Computed values

Task: estimate the RPBE result for HfTiN2 in No. 123.
Answer: density of states within about 0.4 eV of the Fermi energy 0.405 states/eV per atom

Task: estimate the r²SCAN result for Fe4Co6MnPdNi4 in No. 69.
Answer: density of states within about 0.4 eV of the Fermi energy 0.688 states/eV per atom, electron spin polarization in an energy window around E_F -60.36 % and maximum atom-resolved spin moment 3.510 μ_B

Q: What does PBEsol give for Co2PdNi3 in No. 156 (-3% biaxial strain in the (0001) plane)?
A: The density of states within about 0.4 eV of the Fermi energy is 1.178 states/eV per atom, the electron spin polarization in an energy window around E_F is -64.03 % and the maximum atom-resolved spin moment is 1.728 μ_B.

Task: estimate the r²SCAN result for Br substituting for S (next to 1 Ta and 2 W) in a sheet of TaWMoS6 (1 in 30).
Answer: density of states within about 0.4 eV of the Fermi energy 0.244 states/eV per atom

Task: estimate the PBE result for Si2GeC in No. 156.
Answer: density of states within about 0.4 eV of the Fermi energy 0.213 states/eV per atom

Q: What does PBEsol give for a neutral missing silicon atom (v_Si) (site 1 of 10) in Sn2Si5 in No. 160 (periodic cell with 42 atoms)?
A: The density of states within about 0.4 eV of the Fermi energy is 0.178 states/eV per atom.

Q: What does rSCAN give for Zr4Al3 in No. 65?
A: The density of states within about 0.4 eV of the Fermi energy is 0.529 states/eV per atom.

Task: estimate the r²SCAN result for TiBiRu2O6 in No. 146.
Answer: density of states within about 0.4 eV of the Fermi energy 0.468 states/eV per atom

Q: What does AM05 give for TiPd2Zn in No. 123?
A: The density of states within about 0.4 eV of the Fermi energy is 0.872 states/eV per atom.

Task: estimate the PBE+SOC result for Ge7C in No. 215.
Answer: density of states within about 0.4 eV of the Fermi energy 0.127 states/eV per atom

Task: estimate the r²SCAN result for hafnium at the titanium position (Hf_Ti) (site 1 of 4) in Ti2SiGe in No. 11 (1 in every 16 substituted).
Answer: density of states within about 0.4 eV of the Fermi energy 0.411 states/eV per atom

Q: What does PBEsol give for tin at the niobium position (Sn_Nb) in NbMo2 in No. 164 (+2.4% (0001) biaxial strain ({111} of the parent cubic lattice), 16.7% Sn-doped)?
A: The density of states within about 0.4 eV of the Fermi energy is 0.660 states/eV per atom.